First-principles data

AlN, carbon at an interstitial site (C_{i}), charge +1, Cs symmetry, atom: the defect's C, with 1 N and 2 Al as neighbours by r2SCAN => Einstein frequency along the stiffest axis (all other atoms fixed) 1297 1/cm, middle principal Einstein frequency of the atom with the rest of the lattice held fixed 677 1/cm, Einstein wavenumber along the softest principal axis (all other atoms fixed) 407 1/cm